{"formula": "TiZr3N4", "sg": "Pmmm", "xc": "GGA-PBEsol", "volume [Å³/atom]": 11}
{"formula": "SbNS2F6", "sg": "C2/m", "case": "1 GPa", "xc": "r²SCAN+D3(BJ)", "volume [Å³/atom]": 16}
{"formula": "B3 magnesium selenide", "case": "(111)-plane biaxial strain: +2.25%", "xc": "r2SCAN meta-GGA", "volume [Å³/atom]": 27}
{"formula": "Cu2AlBSe4", "sg": "I-4", "case": "-1.5% uniaxial strain along [001]", "xc": "vdW-DF3-opt1", "volume [Å³/atom]": 19}
{"formula": "MgCdZn3S5", "sg": "R3m", "xc": "PET-MAD-S 1.6 (machine-learned potential)", "volume [Å³/atom]": 21}
{"formula": "Ca3CdF8", "sg": "Pm-3m", "xc": "vdW-DF-cx", "volume [Å³/atom]": 13}
{"formula": "Ba2Ca4HfO8", "sg": "I4/mmm", "xc": "DFT-LDA", "volume [Å³/atom]": 16}
{"formula": "YSn2N3", "sg": "I4/mmm", "xc": "MS0", "volume [Å³/atom]": 14}
{"formula": "CuSn2", "sg": "Fm-3m", "xc": "HSE06 hybrid DFT", "volume [Å³/atom]": 22}
{"formula": "Ga3AlP3Sb", "sg": "R3m", "xc": "GFN1-xTB (tight binding)", "volume [Å³/atom]": 23}
{"formula": "Ir2CuZn", "sg": "P4mm", "case": "uniaxially strained by -0.75% along [100]", "xc": "HSE06 hybrid DFT", "volume [Å³/atom]": 14}
{"formula": "Ba2MgS3", "sg": "Immm", "xc": "WC", "volume [Å³/atom]": 27}
{"formula": "CsRb3Tl2In2Te4", "sg": "Pm", "xc": "HSE06 hybrid DFT", "volume [Å³/atom]": 44}
{"formula": "lutetium oxysulfide", "sg": "P6_3/mmc", "xc": "GGA-PBEsol", "volume [Å³/atom]": 15}
{"formula": "Ga3AlP2Sb2", "sg": "R3m", "case": "uniaxially strained by -1.2% along [11-20]", "xc": "r2SCAN meta-GGA", "volume [Å³/atom]": 24}
{"formula": "NbV2Pd3", "sg": "P4/mmm", "xc": "r2SCAN meta-GGA", "volume [Å³/atom]": 15}